Simulation summary

formula; symmetry; system; method; ΔV/V0 [%]
rhombohedral Cd₂STe; R3m; at 0.5 GPa; DFT (PBEsol); -0.987
rhombohedral PbGeP₂; R3m; at 6 GPa; rev-vdW-DF2; -16.13
trigonal In₂Al₂N₃Sb; P3m1; at 0.5 GPa; r2SCAN+D3(BJ); -0.661
MnS; P63/mmc; at 20 GPa; DFT (PBE); -26.54